First-principles data

Crystal  Symmetry  Method  E_f [eV per atom]
rhombohedral Pt6Pb4B  R-3m  DFT (PBE)  -0.12